{"compound": "VCo", "space_group": "Pm-3m", "system": "under uniaxial strain of +3% in the [111] direction, other dimensions fixed", "method": "HSE06", "density of states N(E) averaged over approximately EF ± 0.2 eV [states/eV per atom]": 0.232, "spin polarisation in the vicinity of the Fermi level [%]": 64.37, "maximum site-projected spin moment [μB]": 1.832}
{"compound": "MgLa2CrO6", "space_group": "R-3", "system": "-0.8% isotropic strain within the (0001) plane", "method": "WC", "density of states N(E) averaged over approximately EF ± 0.2 eV [states/eV per atom]": 0.524, "spin polarisation in the vicinity of the Fermi level [%]": 100, "maximum site-projected spin moment [μB]": 1.725}
{"compound": "MnPdN2", "space_group": "I-42d", "system": "-2.4% uniaxial strain along [100]", "method": "WC", "density of states N(E) averaged over approximately EF ± 0.2 eV [states/eV per atom]": 0.751}
{"compound": "Lu3PdNi2", "space_group": "P4/mmm", "system": "under biaxial strain of +2% in the (100) plane, other dimensions fixed", "method": "HSE06", "density of states N(E) averaged over approximately EF ± 0.2 eV [states/eV per atom]": 0.496, "total energy per atom referenced to zero strain [meV per atom]": 10.88, "avg. in-plane stress (+ = tension) [GPa]": 4.507}
{"compound": "La3Ru2Sn3", "space_group": "C2/m", "method": "MS-B86bl", "density of states N(E) averaged over approximately EF ± 0.2 eV [states/eV per atom]": 0.571}
{"compound": "CoPd2Pt4", "space_group": "R3m", "method": "PBEsol", "density of states N(E) averaged over approximately EF ± 0.2 eV [states/eV per atom]": 1.433, "spin polarisation in the vicinity of the Fermi level [%]": -12.57, "maximum site-projected spin moment [μB]": 1.970}
{"compound": "TiAu2", "space_group": "I4/mmm", "system": "under biaxial strain of +1.5% in the (110) plane, other dimensions fixed", "method": "AM05", "remark": "doubtful: the smearing may have much effect on the result", "density of states N(E) averaged over approximately EF ± 0.2 eV [states/eV per atom]": 0.706, "spin polarisation in the vicinity of the Fermi level [%]": 23.97, "maximum site-projected spin moment [μB]": 0.226}
{"compound": "Ti2NiLi5", "space_group": "I4/mmm", "system": "at the lattice parameters of Ti2NiZn5", "method": "HISS", "density of states N(E) averaged over approximately EF ± 0.2 eV [states/eV per atom]": 0.637}
{"compound": "AuAgGa2", "space_group": "Cmcm", "method": "PBEsol", "density of states N(E) averaged over approximately EF ± 0.2 eV [states/eV per atom]": 0.294}
{"compound": "AlTiPt6", "space_group": "P4/mmm", "method": "PBEsol", "density of states N(E) averaged over approximately EF ± 0.2 eV [states/eV per atom]": 0.504}
{"compound": "HfTa2Ge2", "space_group": "P4/mbm", "system": "under uniaxial strain of +2% in the [110] direction", "method": "optB88-vdW", "density of states N(E) averaged over approximately EF ± 0.2 eV [states/eV per atom]": 0.290}
{"compound": "UPdSn", "space_group": "P63/mmc", "method": "PBEsol", "density of states N(E) averaged over approximately EF ± 0.2 eV [states/eV per atom]": 1.400, "spin polarisation in the vicinity of the Fermi level [%]": 52.15}
{"compound": "Pt3Pd2Cu", "space_group": "P-3m1", "system": "under 9 GPa", "method": "r2SCAN", "density of states N(E) averaged over approximately EF ± 0.2 eV [states/eV per atom]": 1.391}
{"compound": "Zr6GeSb", "space_group": "Pm-3", "system": "on the lattice of Nb6GeSb", "method": "optB88-vdW", "density of states N(E) averaged over approximately EF ± 0.2 eV [states/eV per atom]": 1.105}
{"compound": "Zr3O", "space_group": "R-3c", "system": "+2% isotropic strain within the (11-20) plane", "method": "PBEsol", "density of states N(E) averaged over approximately EF ± 0.2 eV [states/eV per atom]": 0.478, "total energy per atom referenced to zero strain [meV per atom]": 8.450, "avg. in-plane stress (+ = tension) [GPa]": 3.652}
{"compound": "In2CuMnS4", "space_group": "Amm2", "method": "HSE06", "density of states N(E) averaged over approximately EF ± 0.2 eV [states/eV per atom]": 0.237, "spin polarisation in the vicinity of the Fermi level [%]": -60.31, "maximum site-projected spin moment [μB]": 4.257}